DFT results

4H-silicon carbide [P6₃mc], vanadium-for-silicon substitution paired with an arsenic-for-silicon substitution, 4H polytype, charge 0, spin 1, on the hexagonal site of Si and the quasi-cubic site of Si, about Cs symmetry, nucleus: V with 4 C at 2.01 to 2.07 Å, part of the defect and with the most spin
functional: PBEsol on HSE06 geometries
remark: not checked against measurements
quadrupole coupling constant e²qQ/h for ⁵¹V: -0.82 MHz